{"compound": "Cs2NbBr4I2", "space_group": "I4/mmm", "method": "DFT-PBEsol", "volume [Å^3/atom]": 36.0}
{"compound": "AlGaTe2", "space_group": "Cm", "system": "under biaxial strain of -1.5% in the (001) plane", "method": "r2SCAN+D3(BJ)", "volume [Å^3/atom]": 30.2}
{"compound": "LiScPdGe", "space_group": "P-43m", "system": "under biaxial strain of -0.5% in the (111) plane", "method": "DFT-PBEsol", "volume [Å^3/atom]": 15.9}
{"compound": "Ac2CrAlO6", "space_group": "P4/mmm", "method": "hybrid DFT (HSE06)", "remark": "not the ground state", "volume [Å^3/atom]": 11.8}
{"compound": "Ba2Sr2SnS5", "space_group": "P1", "system": "P1 order with 44% unlike pairs", "method": "DFT-PBEsol", "volume [Å^3/atom]": 28.4}
{"compound": "MgMnRhPt", "space_group": "F-43m", "method": "hybrid DFT (HSE06)", "volume [Å^3/atom]": 14.9}
{"compound": "In5Ga2AlN8", "space_group": "P3m1", "method": "DFT (r2SCAN)", "volume [Å^3/atom]": 13.9}
{"compound": "AuAl", "space_group": "P213", "method": "HISS+SOC", "volume [Å^3/atom]": 16.3}